{"formula": "cubic lead zirconate", "xc": "DFT-PBE", "bulk elastic modulus [GPa]": 157, "lab value": "PbZrO3 (orthorhombic (I), Pbam): bulk modulus 154 GPa (Birch-Murnaghan fit with K' fixed at 4, high-pressure X-ray diffraction)"}
{"formula": "Sc₃In₃AlN₇", "sg": "Cm, #8", "xc": "MACE-MPA-0 (machine-learned potential)", "bulk elastic modulus [GPa]": 181}
{"formula": "VRuSi", "sg": "P31m, #157", "xc": "PET-OMat-S (machine-learned potential)", "remark": "doubtful", "bulk elastic modulus [GPa]": 205}
{"formula": "fcc palladium", "xc": "optB88-vdW", "bulk elastic modulus [GPa]": 170, "lab value": "bulk modulus 184 GPa (fcc)"}
{"formula": "titanium", "sg": "Im3̄m, #229", "case": "P = 2 GPa", "xc": "EAM (force field)", "bulk elastic modulus [GPa]": 120, "lab value": "Ti (β, Im-3m) at ambient pressure: bulk modulus 89.6 GPa (adiabatic, just above the α-β transformation temperature)"}
{"formula": "Ga2Al3P4As", "sg": "R3m", "xc": "MACE-MPA-0 (machine-learned potential)", "bulk elastic modulus [GPa]": 88}
{"formula": "cubic perovskite SrTaO₃", "sg": "Pm3̄m, #221", "xc": "MACE-MPA-0 (machine-learned potential)", "bulk elastic modulus [GPa]": 183}
{"formula": "Be₂TaVP₂", "sg": "P6̄m2, #187", "xc": "MACE-MPA-0 (machine-learned potential)", "remark": "doubtful: it relaxed to a cell whose proportions differ from the given one's by over 8%", "bulk elastic modulus [GPa]": 175}